{"compound": "H_i defect in amorphous Ga-Zn oxide, cation ratio Ga:Zn = 1:2", "system": "156-atom sample no. 4", "method": "DD-PBE0 + transition-state theory with r²SCAN prefactors", "remark": "a learned potential made the glass; the activation energy is too high, to judge by measurements", "Arrhenius activation energy of the defect diffusivity (q = +1, 100–400 °C) [eV]": 1.32, "common logarithm of the pre-exponential diffusion constant D₀ in cm² s⁻¹, charge state +1, 100 to 400 °C": -1.5}
{"compound": "H interstitial defect in amorphous InGaZnO₄, cooling rate = 3 K/ps", "system": "168-atom sample no. 1", "method": "HISS + transition-state theory with r²SCAN prefactors", "remark": "a learned potential made the glass; the activation energy is too high, to judge by measurements; corrected for the glass's own relaxation", "Arrhenius activation energy of the defect diffusivity (q = +1, 100–400 °C) [eV]": 1.42, "common logarithm of the pre-exponential diffusion constant D₀ in cm² s⁻¹, charge state +1, 100 to 400 °C": -1.0}